Zr4Rh2B11 in R-3m by DFT (r2SCAN) => net spin moment 0.0 Bohr magnetons per atom
V3AuB5 in P-3m1 by DFT (r2SCAN) => net spin moment 0.0 Bohr magnetons per atom
Zn7Be24GeTe32 in P-43m by HSEsol => net spin moment 0.0 Bohr magnetons per atom
CaLaSi2 in Pmmn by DFT (r2SCAN) (remark: the magnetic order is undecided) => net spin moment 0.1 Bohr magnetons per atom
Mg3BN3 in P63/mmc by r2SCAN+rVV10 => net spin moment 0.0 Bohr magnetons per atom
V13O16 in I-43m by DFT (r2SCAN) => net spin moment 0.0 Bohr magnetons per atom
cubic perovskite KUO3 by DFT (r2SCAN) => net spin moment 0.0 Bohr magnetons per atom
ordered Cs0.5Li0.5Ni6TaO9 in C2/m by r2SCAN+U => net spin moment 0.0 Bohr magnetons per atom